third transition state in the aqueous cleavage of the Si-Si bond of SiF2-Si on an edge of a ten-atom cage cut from silicon and capped with H, as on a (100) face (a cluster model of silicon) by OH⁻, 3 further explicit waters, etchant at 1 mol/L, associative path; at this point: H transfer by ωB97M-V/SMD//B3LYP-D4 -> intrinsic atomic orbital charge on the central Si 1.65 e, intrinsic atomic orbital charge on the leaving Si -0.24 e
third transition state in the aqueous cleavage of the Si-Ge bond of Si(GeH3)(OH)2-GeH3 (a cluster model of SiGe) by water (helped by NH3), 3 further explicit waters, etchant at 1 mol/L, associative path; at this point: H transfer by ωB97M-V/SMD//B3LYP-D4 -> intrinsic atomic orbital charge on the central Si 1.53 e, intrinsic atomic orbital charge on the leaving Ge -0.14 e
the fourth transition state in the aqueous cleavage of the Si-Si bond of SiH2(SiH3)-SiH3 (a cluster model of silicon) by water (helped by ethylenediamine), 3 further explicit waters, etchant at 1 mol/L, associative path; at this point: H transfer by ωB97M-V/SMD//B3LYP-D4 -> intrinsic atomic orbital charge on the central Si 0.87 e, intrinsic atomic orbital charge on the leaving Si -0.02 e
second intermediate in the aqueous cleavage of the Si-Si bond of Si(SiH3)(NH2)(OH)-SiH3 (a cluster model of silicon with nitrogen) by OH⁻, 3 further explicit waters, etchant at 1 mol/L, associative path; at this point: with the bond broken and a new group on the center by ωB97M-V/SMD//B3LYP-D4 -> intrinsic atomic orbital charge on the central Si 1.48 e, intrinsic atomic orbital charge on the leaving Si -0.28 e
second intermediate in the aqueous cleavage of the Si-Si bond of Si(SiH3)(OH)2-SiH3 (a cluster model of silicon) by HF2⁻, 3 further explicit waters, etchant at 1 mol/L, associative path; at this point: with the bond broken and a new group on the center by ωB97M-V/SMD//B3LYP-D4 -> intrinsic atomic orbital charge on the central Si 1.57 e, intrinsic atomic orbital charge on the leaving Si -0.26 e, Si-F Wiberg bond order (new bond) 0.60
intermediate in the aqueous cleavage of the Si-Si bond of SiH(OH)-SiH2 in the ring SiH(OH)(SiH2)4 (a cluster model of amorphous silicon) by OH⁻, 3 further explicit waters, etchant at 1 mol/L, direct path with no adduct; at this point: with the bond broken and a new group on the center by ωB97M-V/SMD//B3LYP-D4 -> intrinsic atomic orbital charge on the central Si 1.22 e, intrinsic atomic orbital charge on the leaving Si -0.35 e
second intermediate in the aqueous cleavage of the Si-Si bond of SiH2(OH)-SiH2PH2 (a cluster model of phosphorus-doped silicon) by HF2⁻, 3 further explicit waters, etchant at 1 mol/L, associative path; at this point: with the bond broken and a new group on the center by ωB97M-V/SMD//B3LYP-D4 -> intrinsic atomic orbital charge on the central Si 1.42 e, intrinsic atomic orbital charge on the leaving Si -0.15 e, Si-F Wiberg bond order (new bond) 0.59
third transition state in the aqueous cleavage of the Si-Si bond of SiH(OH)-SiH2 in the ring SiH(OH)(SiH2)4 (a cluster model of amorphous silicon) by F⁻, 3 further explicit waters, etchant at 1 mol/L, associative path; at this point: H transfer by ωB97M-V/SMD//B3LYP-D4 -> intrinsic atomic orbital charge on the central Si 1.27 e, intrinsic atomic orbital charge on the leaving Si -0.15 e
fourth transition state in the aqueous cleavage of the Si-Sn bond of SiF3-SnH3 (a cluster model of SiGeSn) by F⁻, 3 further explicit waters, etchant at 1 mol/L, associative path; at this point: 2 H transfers by ωB97M-V/SMD//B3LYP-D4 -> intrinsic atomic orbital charge on the central Si 2.05 e, intrinsic atomic orbital charge on the leaving Sn 0.11 e
third intermediate in the aqueous cleavage of the Si-Si bond of Si(SiH3)2(OH)-SiH3 (a cluster model of silicon) by water, 4 further explicit waters, in pure water, associative path; at this point: with the bond broken and a new group on the center by ωB97M-V/SMD//B3LYP-D4 -> intrinsic atomic orbital charge on the central Si 1.01 e, intrinsic atomic orbital charge on the leaving Si -0.21 e
third transition state in the aqueous cleavage of the Si-Si bond of SiF-Si across the dimer of a nine-atom cage cut from Si(100) and capped with H (a cluster model of silicon) by HF2⁻, 3 further explicit waters, etchant at 1 mol/L, associative path; at this point: Si-O forms and 2 H transfers by ωB97M-V/SMD//B3LYP-D4 -> intrinsic atomic orbital charge on the central Si 1.16 e, intrinsic atomic orbital charge on the leaving Si -0.23 e, Si-O Wiberg bond order (forming bond) 0.08
fourth transition state in the aqueous cleavage of the Si-Ge bond of SiF3-GeH3 (a cluster model of SiGe) by F⁻, 3 further explicit waters, etchant at 1 mol/L, associative path; at this point: 2 H transfers by ωB97M-V/SMD//B3LYP-D4 -> intrinsic atomic orbital charge on the central Si 2.08 e, intrinsic atomic orbital charge on the leaving Ge -0.35 e
fourth transition state in the aqueous cleavage of the Si-Si bond of SiF-Si at a corner of a ten-atom cage cut from silicon and capped with H, as on a (111) face (a cluster model of silicon) by F⁻, 3 further explicit waters, etchant at 1 mol/L, associative path; at this point: H transfer by ωB97M-V/SMD//B3LYP-D4 -> intrinsic atomic orbital charge on the central Si 1.19 e, intrinsic atomic orbital charge on the leaving Si -0.15 e
third transition state in the aqueous cleavage of the Si-Sb bond of SiH2(OH)-SbH2 (a cluster model of antimony-doped silicon) by F⁻, 3 further explicit waters, etchant at 1 mol/L, associative path; at this point: H transfer by ωB97M-V/SMD//B3LYP-D4 -> intrinsic atomic orbital charge on the central Si 1.42 e, intrinsic atomic orbital charge on the leaving Sb -0.23 e
third transition state in the aqueous cleavage of the Si-C bond of Si(OH)3-C(SiH3)3 (a cluster model of SiC or SiCO) by HF2⁻, 3 further explicit waters, etchant at 1 mol/L, associative path; at this point: 3 H transfers by ωB97M-V/SMD//B3LYP-D4 -> intrinsic atomic orbital charge on the central Si 1.99 e, intrinsic atomic orbital charge on the leaving C -1.47 e
2nd intermediate in Si-Ge cleavage with HF2⁻(aq) as the etching species and the SiH(OH)2-GeH3 cluster standing in for SiGe, 3 further explicit waters, etchant at 1 mol/L, associative path; at this point: with the bond broken and a new group on the center by ωB97M-V/SMD//B3LYP-D4 -> intrinsic atomic orbital charge on the central Si 1.74 e, intrinsic atomic orbital charge on the leaving Ge -0.34 e, Si-F Wiberg bond order (new bond) 0.60
the third transition state in the aqueous cleavage of the Si-Ge bond of SiH2(OH)-Ge(GeH3)3 (a cluster model of SiGe) by OH⁻, 3 further explicit waters, etchant at 1 mol/L, associative path; at this point: H transfer by ωB97M-V/SMD//B3LYP-D4 -> intrinsic atomic orbital charge on the central Si 1.34 e, intrinsic atomic orbital charge on the leaving Ge -0.23 e
third intermediate in the aqueous cleavage of the Si-Sn bond of SiF3-SnH3 (a cluster model of SiGeSn) by water, 3 further explicit waters, in pure water, associative path; at this point: with the bond broken and a new group on the center by ωB97M-V/SMD//B3LYP-D4 -> intrinsic atomic orbital charge on the central Si 2.13 e, intrinsic atomic orbital charge on the leaving Sn -0.09 e, Si-O Wiberg bond order (new bond) 0.87
third transition state in the aqueous cleavage of the Si-Si bond of Si(SiH3)F2-SiH3 (a cluster model of silicon) by H2F3⁻, 3 further explicit waters, etchant at 1 mol/L, associative path; at this point: Si-F forms and 3 H transfers by ωB97M-V/SMD//B3LYP-D4 -> intrinsic atomic orbital charge on the central Si 1.65 e, intrinsic atomic orbital charge on the leaving Si -0.18 e, Si-F Wiberg bond order (forming bond) 0.09
third TS in the Si-Ge bond-breaking reaction between OH⁻(aq) and the SiGe model cluster SiH2(GeH3)-GeH3, 3 further explicit waters, etchant at 1 mol/L, associative path; at this point: H transfer by ωB97M-V/SMD//B3LYP-D4 -> intrinsic atomic orbital charge on the central Si 0.88 e, intrinsic atomic orbital charge on the leaving Ge -0.10 e
fourth transition state in the aqueous cleavage of the Si-Ge bond of Si(OSiH3)2(GeH3)-GeH3 (a cluster model of SiGe under its native oxide) by F⁻, 3 further explicit waters, etchant at 1 mol/L, associative path; at this point: H transfer by ωB97M-V/SMD//B3LYP-D4 -> intrinsic atomic orbital charge on the central Si 1.56 e, intrinsic atomic orbital charge on the leaving Ge -0.15 e
third transition state in the aqueous cleavage of the Si-H bond of SiH3-H by OH⁻, 3 further explicit waters, etchant at 1 mol/L, associative path; at this point: H transfer by ωB97M-V/SMD//B3LYP-D4 -> intrinsic atomic orbital charge on the central Si 1.01 e, intrinsic atomic orbital charge on the leaving H -0.43 e
third intermediate in the aqueous cleavage of the Si-Si bond of SiH3-SiH3 (a cluster model of silicon) by F⁻ with NH4⁺, 3 further explicit waters, etchant at 1 mol/L, its parts already together, associative path; at this point: with the bond broken and a new group on the center by ωB97M-V/SMD//B3LYP-D4 -> intrinsic atomic orbital charge on the central Si 1.06 e, intrinsic atomic orbital charge on the leaving Si -0.29 e
the third transition state in the aqueous cleavage of the Si-Ge bond of SiH2(GeH3)-GeH3 (a cluster model of SiGe) by HF2⁻, 3 further explicit waters, etchant at 1 mol/L, associative path; at this point: Si-F forms and H transfer by ωB97M-V/SMD//B3LYP-D4 -> intrinsic atomic orbital charge on the central Si 0.94 e, intrinsic atomic orbital charge on the leaving Ge -0.38 e, Si-F Wiberg bond order (forming bond) 0.14